| Crystal | Symmetry | Case | Functional | Remark | Result |
|---|---|---|---|---|---|
| Si(100)-(2×1):F with one F per dimer atom | - | etch step CF3(g) → CF3 (on the site's neighbour Si), with none of the surface's bonds parted (the first reaction of CF3• near the Si-Si back bond of (*Si)2(*SiF)SiF), supercell cross-section 1.18 nm² | RPBE//r²SCAN+rVV10 | not checked against measurements | adsorption energy before reaction (negative if bound) 0.22 eV; reaction energy (from the separated reactants to the product) 0.71 eV |
| splitting of adsorbed H$_{2}$ into 2 adsorbed hydrogen atoms on the molybdenum (321) surface carrying 3.0 (CH$_{3}$)$_{3}$CN species per square nanometer | - | cell cross-section 1.67 nm^2 | r²SCAN+rVV10//rev-vdW-DF2 | the same calculation in rev-vdW-DF2 missed its lab check on clean surfaces' barriers; the layer has a lower arrangement that the search missed; the layer rearranges into a higher form than its reference, and a lower one may exist; the search may have missed a lower arrangement of the layer; the top lies below the separated reactants or products | reverse activation barrier from the separately adsorbed products 1.68 eV; energy of the transition state relative to the gas-phase reactant -0.29 eV |
| Rh | Fm$\bar{3}$m | vacancy-mediated beryllium diffusion, occupying the Rh lattice site, associated with a missing Rh atom | RPBE on r²SCAN geometries | not checked against measurements | migration barrier (in all three dimensions) 1.08 eV; top of the highest hop in which the guest moves (above the lowest guest-vacancy pair) 0.43 eV; solute-vacancy binding energy (positive if they attract) 0.03 eV |
| TaC | Fm$\bar{3}$m | one P atom captured by the Ta monovacancy, Ta vacancy creation plus P insertion beside 3 C, chemical potentials set by P2 gas and pure tantalum | PBEsol on rescaled r²SCAN geometries | not checked against measurements | solution energy (without zero-point energy) 3.27 eV; solution energy (with zero-point energy from r2SCAN) 3.30 eV |
| ZB InP | - | As$_{In}$, spin magnetic moments of 1 and 0 μB in charge states +1 and 0, respectively | DFT-r2SCAN | such values missed their lab check | emission width at 0 K (electron capture at charge +1) 0.15 eV; emission width at 0 K (hole capture at charge 0) 0.15 eV |
| ZB GaAs | - | Zn$_{Ga}$-Si$_{As}$ complex, charge -1, spin 1/2, about C3v symmetry, nucleus: As with 4 Ga at 2.45 to 2.48 Å, 3.95 Å from the atom with the most spin, mean of 3 alike | DD-PBE0 on HSE06 geometries | rough, as it's sensitive to the k-mesh | quadrupole coupling eQVzz/h of ⁷⁵As -6.81 MHz |
| uncoated beta-Mo$_{2}$N(001) | - | ordered monolayer of the phosphonic acid C4H11O3P (R-PO(OH)2 → RPO3H* + ½ H2, R = butyl), 3.69 × 10¹⁴ molecules/cm², 2 per cell | BEEF-vdW on rev-vdW-DF2 geometries | not checked against measurements; r2SCAN+rVV10's magnetism here may be an artefact | work function of the uncoated surface 4.06 eV |
| Cu(111)/wz-ZnO(0001)/Cu(111) heterostructure under short-circuit conditions | - | 8-cation-plane slab, fcc Cu epitaxially strained to the slab, atomically abrupt contacts, no domain walls | PBEsol with a finer k-mesh on r²SCAN+rVV10 geometries | the same calculation in HSE06 missed its lab check; sensitive to the k-mesh; a band edge is near the Fermi level in r2SCAN+rVV10, so carriers may spill into the film | electron barrier (interface that the polarization points away from) -0.40 eV; electron barrier (interface that the polarization points toward) -0.14 eV; hole barrier (interface that the polarization points away from) 1.11 eV; hole barrier (interface that the polarization points toward) 0.84 eV |